First-principles data

According to HSE06 ΔSCF on r2SCAN geometries, an O atom (neighbours Ga at 1.84 Å (which has 4 O), In at 2.11 Å (5 O), In at 2.12 Å (4 O); 2.98 Å from the defect) at an O vacancy (charge +2; the missing O was bonded to 2 In and 2 Zn; nearest metals Zn at 2.3 Å, In at 2.5 Å, Zn at 3.1 Å, Ga at 3.3 Å and In at 3.3 Å) in low-density non-crystalline InGaZnO4 (mass density 5.24 g/cm³) (remark: not checked against measurements; a learned potential made the glass; without the cell's charged background, about 0.2 eV higher per unit of positive charge) has a core-level O 1s binding-energy shift (relative to its element's mean in the defect-free film) of 0.83 eV.